Q: What does rev-vdW-DF2 give for the band of the Si-H stretch of SiH bonded to Ge and two Si (one mode per cell) at the reacting site before the step GeH3* → GeH* + H2(g) (at two bonded surface atoms (Ge-GeH3 and Ge-H)) on otherwise hydrogen-terminated Si(110) surface (simulation cell of 1.3 nm²)?
A: The harmonic frequency ω is 2073 cm⁻¹.

Q: What does GGA-PBEsol give for the band of the Si-O stretch of OH bonded to Si (mixed with the motion of the slab's own bonds; the higher in wavenumber of 2 such; one mode per cell) at the reacting site after the step O-H* + SiMe2(NMe2)2 → O-SiMe(NMe2)2* + CH4 on OH-terminated α-cristobalite SiO2(101) with 4.9 single Si-OH groups per nm² (simulation cell of 1.6 nm²) (remark: such values missed their lab check in r2SCAN+rVV10; the product may have lower forms)?
A: The harmonic frequency ω is 943 cm⁻¹.